{"compound": "Tl2InTiCl6", "space_group": "No. 148", "system": "Pt substituting for Ti (Pt_Ti), 1 in every 4 substituted", "method": "PBEsol+U", "largest spin moment on one atom [μB]": 0.727}
{"compound": "Ba2CuGa3Al4", "space_group": "No. 21", "system": "Si substituting for Ga (Si_Ga) (5-fold site), 1 in every 9 substituted", "method": "HSEsol", "density of states within about 0.4 eV of the Fermi level [states/eV per atom]": 0.281}
{"compound": "post-perovskite MgGeO3", "space_group": "Cmcm", "system": "Pb substituting for Mg, 1 in 6", "method": "PBEsol", "substitution energy [eV]": 5.24}
{"compound": "(100) CoNi2 surface", "space_group": "No. 15", "system": "8.0 Å thick layer", "method": "HSE06", "work function [eV]": 4.32}
{"compound": "chalcopyrite CuBS2", "system": "Ti substituting for Cu (Ti_Cu), 1 in every 10 substituted", "method": "r2SCAN", "net spin moment of the cell [μB]": 2.926, "largest spin moment on one atom [μB]": 1.567}
{"compound": "LaZn5Ga7", "space_group": "No. 5", "system": "neutral O at an interstitial site (O_i), 26-atom host supercell, chemical potentials taken from the elemental phases", "method": "r2SCAN", "formation energy [eV]": -2.16}
{"compound": "LaPt3Al2", "space_group": "No. 191", "system": "neutral La vacancy (V_La), 36-site supercell", "method": "r2SCAN", "mean outward shift of the defect site's first shell of neighbours [Å]": -0.030, "largest shift of a host atom [Å]": 0.409}
{"compound": "TiSn3S6Se2", "space_group": "No. 166", "system": "neutral Se antisite on the Sn site (Se_Sn), 24-site supercell", "method": "r2SCAN", "mean outward shift of the defect site's first shell of neighbours [Å]": -0.043, "largest shift of a host atom [Å]": 0.076}
{"compound": "BaSr3Zn2", "space_group": "No. 12", "method": "HSE12s", "density of states within about 0.4 eV of the Fermi level [states/eV per atom]": 1.030}
{"compound": "Mn4SnO8", "space_group": "C2/m", "system": "S substituting for O (site 2 of 3), 1 in 16", "method": "PBE0", "remark": "not the ground state", "calculated widest gap near the Fermi level [eV]": 3.103, "calculated gap between filled and empty levels [eV]": 3.103, "net spin moment of the cell [μB]": 32, "largest spin moment on one atom [μB]": 3.531}
{"compound": "(001) LaPb surface", "space_group": "No. 141", "system": "16.6 Å thick layer", "method": "r2SCAN+SOC", "remark": "doubtful: it includes the strain energy of another functional's geometry", "surface energy [J/m²]": 0.52}
{"compound": "Sr2Pd3InSn4", "space_group": "No. 115", "method": "r2SCAN+SOC", "density of states within about 0.4 eV of the Fermi level [states/eV per atom]": 0.414}
{"compound": "AuGaTe2", "space_group": "No. 1", "method": "HSE06+D3(BJ)", "calculated widest gap near the Fermi level [eV]": 0.460, "calculated gap between filled and empty levels [eV]": 0.460}
{"compound": "LiZrPtGa", "space_group": "No. 216", "method": "PBEsol", "hole mass (harmonic mean over directions) [m_e]": 0.685, "shear modulus (Hill average) [GPa]": 69.88, "Young's modulus (Hill average) [GPa]": 180.2, "elastic constant C11 [GPa]": 194.8, "elastic constant C12 [GPa]": 116.8}
{"compound": "(010) AgSbSe surface", "space_group": "No. 62", "system": "6.4 Å thick layer", "method": "r2SCAN", "mean distance to the nearest neighbour [Å]": 2.553, "distance between the film's outermost nuclei [Å]": 4.678, "shortest distance between two atoms [Å]": 2.518}
{"compound": "GaAl5", "space_group": "P-3m1", "system": "neutral Ga-on-Al antisite (site 1 of 3), 24-atom cell", "method": "TM", "density of states within about 0.4 eV of the Fermi level [states/eV per atom]": 0.407}
{"compound": "NbMn4In", "space_group": "No. 216", "system": "neutral In vacancy (V_In), 24-atom host supercell, chemical potentials taken from the elemental phases", "method": "r2SCAN", "formation energy [eV]": 3.12}
{"compound": "BaY2O4", "space_group": "No. 227", "system": "Ca substituting for Ba (Ca_Ba), 1 in every 8 substituted", "method": "PET-OMat-S (machine-learned potential)", "substitution energy [eV]": -0.60}
{"compound": "Rb2CaMgSb2", "space_group": "No. 115", "system": "neutral Ca vacancy (V_Ca), 24-atom host supercell, chemical potentials taken from the elemental phases", "method": "PET-OMat-S+D3(BJ) (machine-learned potential)", "formation energy [eV]": 3.59}
{"compound": "MgCdS2", "space_group": "No. 8", "method": "PBEsol+D3(BJ)", "remark": "doubtful: it includes the strain energy of another functional's geometry", "formation energy [eV per atom]": -1.08}
{"compound": "Ag4Cd2Si2SeSTe6", "space_group": "P1", "method": "PBEsol", "volume [Å³ per atom]": 28.5}
{"compound": "AuGa", "space_group": "Pnma", "system": "Pt substituting for Au, 1 in 16", "method": "r2SCAN", "density of states within about 0.4 eV of the Fermi level [states/eV per atom]": 0.245}
{"compound": "Ba2YbReO6", "space_group": "No. 225", "method": "revTPSS", "density of states within about 0.4 eV of the Fermi level [states/eV per atom]": 0.510}
{"compound": "PbZn3S4", "space_group": "P-43m", "system": "B substituting for Zn, 1 in 12", "method": "PBEsol", "calculated widest gap near the Fermi level [eV]": 0.502, "calculated gap between filled and empty levels [eV]": 0.000}